Calculated properties

| compound | space group | system | theory | remark | result |
|---|---|---|---|---|---|
| gas-phase ion-pair formation e⁻ + n-C3F7OCH3 → CH3OCF2CFCF3⁺ (rearranged) + F⁻ + e⁻ | - | parent molecule: heptafluoropropyl methyl ether | PBE0-D3(BJ)//ωB97X-D3(BJ) | not checked against measurements | thermochemical onset at 0 K 9.23 eV |
| an isolated pair of neutral He and Tc atoms | - | lowest electronic state found, spin-unrestricted | scalar-relativistic LDA | unlike r2SCAN's | excess of α over β electrons at an interatomic distance of 1.6 Å 3 |
| cyclo-C(CHCH2)CHCHCHCHCH_ads at the Ru(10-11) surface | - | - | detailed balance with unit sticking on optB88-vdW//rev-vdW-DF2 | the same calculation in rev-vdW-DF2 missed its lab check on binding energies | log10 of the rate constant for desorption in s⁻¹ at 200 °C -20.5; log10 of the rate constant for desorption in s⁻¹ at 300 °C -13.4; log10 of the rate constant for desorption in s⁻¹ at 400 °C -8.5 |
| AlMe2Cl adsorbed on bare Si0.5Ge0.5(100), with buckled dimers (p(2×2)) | - | intact molecule, surface coverage 0.82 nm^-2 | rev-vdW-DF2//r2SCAN+rVV10 | the same calculation in r2SCAN+rVV10 missed its lab check; one random arrangement of the alloy; at best metastable, as a reacted form is lower in r2SCAN+rVV10 | adsorption energy with respect to 1/2 (AlMe2Cl)2(g) -0.94 eV |
| *CH3CH2C(O)CCHCHCH + *O → *CH3CH2C(O)CCHCHC + *OH on Co(0001) | - | - | rev-vdW-DF2 | this method missed its lab check | activation energy relative to the separately adsorbed reactants 1.18 eV |
| SiO2 glass | - | reaction Si-O + CH3OH → Si-OCH3 + H-O of one molecule with one Si-O bond, for one representative 1.62 Å Si–O bond, attacked Si coordinated by 4 O, leaving O by 2 Si, Si–O–Si angle 142° | PBE0-D3(BJ) on r2SCAN+rVV10 geometries | the same calculation in r2SCAN+rVV10 missed its lab check on reaction energies; a learned potential made the glass | product-state energy with the free molecule plus empty glass as the zero of energy (negative = more stable) 0.66 eV |
| gas-phase dissociative ionization e⁻ + Zr(CH2Ph)Cl3 → Zr(CH2Ph)Cl2 + Cl⁺ + 2 e⁻ | - | - | ωB97M-V//ωB97X-D3(BJ) | not checked against measurements | thermochemical onset at 0 K 17.75 eV |
| oxygen vacancy in 4:1:1 amorphous In-Ga-Zn oxide (In:Ga:Zn cation ratio) | - | 174-atom cell, configuration 5 | DD-PBE0 | a learned potential made the glass; not checked against measurements; corrected for the glass's own relaxation | EC − ε(+2/0) with each charge state at its lowest-energy site -0.17 eV |
| indium gallium zinc oxide (InGaZnO4) | P2/m | V_Zn–V_O pair, Ga and Zn ordered in rows, charge +1, spin 1/2, on the O site with 2 Ga and 2 Zn at a mean 1.99 Å, about C1 symmetry, nucleus: Zn with 4 O at 1.96 to 2.03 Å, 4.41 Å from the atom with the most spin | r2SCAN on HSE06 geometries | the isotropic part lacks core polarization | ⁶⁷Zn Fermi contact parameter a -5.00 MHz; axial hyperfine parameter b(⁶⁷Zn) (where A∥ = a + 2b) 0.86 MHz |
| gaseous SiMe(OH) | - | name: hydroxo(methyl)silicon | ωB97M-V without VV10//ωB97X-D3(BJ) | not checked against measurements | mean static electronic polarizability ⟨α⟩ 7.65 Å³ |
| clean Cu(111) | - | ordered monolayer of the thiol C4H10S (R-SH → RS* + ½ H2, R = butyl), 4.55 molecules/nm², 1 per cell | rev-vdW-DF2 | this kind of calculation missed its lab check; without the metal adatoms that real thiolates bind; such tilts were far too large | chain tilt with respect to the substrate normal 40 degrees |
| the aqueous cleavage of the Si-Si bond of SiH(SiH3)F-SiH3 (a cluster model of silicon) by water | - | 3 further explicit waters, in pure water, an alternative to the lowest path found, associative path | ωB97M-V/SMD//B3LYP-D4 | this method missed its lab check | activation free energy at 25 °C (largest rise from the reactants or any earlier minimum) 96.4 kJ/mol |
| As2Se3 glass | - | reaction As-As + H2O → As-OH + H-As of one molecule with one As-As bond, at one 2.57 Å bond picked as typical, with the attacked As bonded to 2 Se and 1 As, and the leaving As to 2 Se and 1 As at angles of 96° and 97° to the bond, at the transition state | r2SCAN+rVV10 | a learned potential made the glass; the highest of 2 saddles; a higher saddle may lie on the way | wavenumber of the imaginary mode with the remaining glass immobilised 102 cm-1; attacked arsenic to leaving arsenic distance 2.55 angstrom; As(attacked)–O(molecule) distance 2.23 angstrom; distance d(O–H) between the molecule's O and the H being transferred 2.67 angstrom; leaving As–transferred H separation 1.54 angstrom |
| electron-impact dissociative attachment of BO(OH) gas forming B(OH) and O⁻ | - | - | r2SCAN-D4//ωB97X-D3(BJ) | not checked against measurements | thermochemical onset at 0 K 6.37 eV |
| clean Al(111) | - | surface Al atom (bonded to 9 Al, and to P of the adsorbate; 0.2 Å above the adsorbate-free surface's top heavy atom) beside intact adsorbed PH3, θ = 0.91 nm⁻² | r2SCAN ΔSCF on r2SCAN+rVV10 geometries | its lab check passed, but had no case like this | EB(Al 2p3/2) (EF = 0, calibrated to one experimental line) 72.93 eV; Al 2p3/2 binding energy shift relative to the substrate peak 0.28 eV; Al 2p3/2 initial-state shift vs. the substrate line 0.27 eV; relaxation contribution to the Al 2p3/2 chemical shift with respect to the substrate peak 0.01 eV |
| In2O3 in the amorphous phase | - | In atom (bonded to 5 O at 2.08 to 2.29 Å), sample 1, generated by quenching, no defect introduced | LAK on r2SCAN geometries | such values missed their lab check, which had only other elements; a learned potential made the glass; the sign means little, as η is near 1 | QCC C_Q for In-115 -109 MHz |
| Al7BN8 | Cm | Ti on B's site, an ordered alloy, with the pure elements as reservoirs | r2SCAN with HSE06 band edges | not converged with the cell's size; not checked against measurements | midgap formation energy -2.58 eV; most stable charge state with the Fermi level at midgap 1 e |
| CH3N adsorbed on Ni/Si-terminated NiSi(111) | - | - | rev-vdW-DF2 | - | closest N(ads)–Si(surf) contact 1.76 angstrom; longest C-H bond length in the adsorbate 1.11 angstrom; length of the C–N bond in the adsorbed state 1.46 angstrom |
| indium-doped wurtzite ZnO (12.5% of the cation sites) with 6.25% compensating cation vacancies | - | cell and ions relaxed to zero stress, single Zn39In6O48 SQS cell | r2SCAN+rVV10 | not checked against measurements | lattice parameter a 3.285 angstrom; c lattice parameter 5.128 angstrom |
| amorphous Al2O3 with 7.2 OH groups/nm² | - | C atom (bonded to 3 H and Al; one of 2 alike) of intact adsorbed AlMe2Cl, θ = 0.90 nm⁻² | HSE06 ΔSCF on r2SCAN+rVV10 geometries | not checked against measurements; one small patch, and a learned potential made the glass; the surface is metastable, as it has a lower form; a bond of the surface opens | C 1s photoelectron binding-energy shift ΔEb, taking C bonded to 3 H and Al in gaseous AlCl(CH3)2 as zero -1.45 eV |
| Mo(110) with half a monolayer of O adsorbed at three-fold hollows in a (2×1) pattern | - | Mo atom (bonded to 6 C) of intact adsorbed Mo(CO)6, θ = 0.89 nm⁻² | r2SCAN ΔSCF on r2SCAN+rVV10 geometries | its lab check passed, but had no case like this; at best metastable, as a reacted form is lower; less sure for a transition metal in a compound | EB(Mo 3d5/2) (EF = 0, calibrated to one experimental line) 227.92 eV; Mo 3d5/2 binding energy shift relative to the substrate peak 0.03 eV; Mo 3d5/2 initial-state shift vs. the substrate line -0.79 eV; relaxation contribution to the Mo 3d5/2 chemical shift with respect to the substrate peak 0.82 eV |
| WSi2(112) (tetragonal, Si termination) with As on one top-plane Si site | - | - | RPBE on rescaled rev-vdW-DF2 geometries | the same calculation in rev-vdW-DF2 missed its lab check on pure metals | substitutional incorporation energy (As source: gaseous AsH3 minus 3/2 H2, Si sink: crystalline Si) -0.94 eV; ΔE_seg (this site minus the equivalent site at 4.4 Å depth) -1.39 eV |
| gallium arsenide (GaAs) | F-43m | ordered alloy with Mg substituting for 1 of 8 Ga atoms, charge-neutral Ga7MgAs8 cell with F-43m symmetry, sheared on the (111) plane in the [11-2] direction, remaining stresses relaxed to zero | DFT-r2SCAN | - | interatomic distance of the most elongated Ga-As neighbor pair at 0% applied shear strain 2.487 angstrom; interatomic distance of the most elongated Ga-As neighbor pair at 1.4% applied shear strain 2.491 angstrom; interatomic distance of the most elongated Ga-As neighbor pair at 3.5% applied shear strain 2.497 angstrom; interatomic distance of the most elongated Ga-As neighbor pair at 7% applied shear strain 2.506 angstrom; interatomic distance of the most elongated Ga-As neighbor pair at 10.5% applied shear strain 2.517 angstrom; interatomic distance of the most elongated Ga-As neighbor pair at 14% applied shear strain 2.527 angstrom |
| antipolar orthorhombic (Pbca) Hf0.5Zr0.5O2 doped with 3.12 cat.% Ca, charge-compensated by oxygen vacancies on 1.56% of the O sites | - | cell and ions relaxed to zero stress, single Zr16Hf15CaO63 SQS cell | HSE06 on r2SCAN+rVV10 geometries | not checked against measurements | E − E_Pca2_1 -9.1 meV per formula unit |